According to r2SCAN, MnCoBe4 (P63mc) has a shear modulus of 145.8 GPa and a Young's modulus of 332 GPa.

At the r2SCAN level, Rb$_2$NiF$_6$ (P-3m1, No. 164) shows a shear modulus of 14 GPa and a Young's modulus of 37 GPa.

At the r2SCAN level, Ba$_2$Ag$_4$HgAl$_5$ (Amm2, No. 38) shows a shear modulus of 37 GPa and a Young's modulus of 92 GPa.

According to r2SCAN+rVV10, Cs$_3$ReO$_5$ (Cmcm, No. 63) has a shear modulus of 17 GPa and a Young's modulus of 44 GPa.

According to r2SCAN+rVV10, CsTl$_2$VO$_4$ (Imm2, No. 44) has a shear modulus of 8 GPa and a Young's modulus of 22 GPa.

At the r2SCAN level, VMoC2 (R-3m) shows a shear modulus of 207 GPa and a Young's modulus of 515 GPa.

According to r2SCAN+rVV10, KAuI2 (P21/c) has a shear modulus of 4 GPa and a Young's modulus of 11 GPa.

At the r2SCAN+rVV10 level, RuPSe (P2$_1$/c, No. 14) shows a shear modulus of 115 GPa and a Young's modulus of 282 GPa.

At the r2SCAN level, TaW$_5$BeGe (Pmm2, No. 25) shows a shear modulus of 142 GPa and a Young's modulus of 361 GPa.

According to r2SCAN, W$_3$CoB (Cmcm, No. 63) (no spin) has a shear modulus of 108 GPa and a Young's modulus of 290 GPa.

According to r2SCAN, MnAuGa (P-62m) has a shear modulus of 45 GPa and a Young's modulus of 118 GPa.

At the r2SCAN level, LaIrSn (P-62m, No. 189) shows a shear modulus of 39.9 GPa.

According to r2SCAN, YCo$_4$B$_4$ (P4$_2$/n, No. 86) has a shear modulus of 124 GPa and a Young's modulus of 316 GPa.

At the PBE level, TbB2H2 (P-3m1) shows a shear modulus of 85 GPa and a Young's modulus of 214 GPa.

According to r2SCAN, YNiGaGe2 (Cmmm) has a shear modulus of 56 GPa and a Young's modulus of 142 GPa.

According to r2SCAN+rVV10, NaAs (P2$_1$2$_1$2$_1$, No. 19) has a shear modulus of 11 GPa and a Young's modulus of 29 GPa.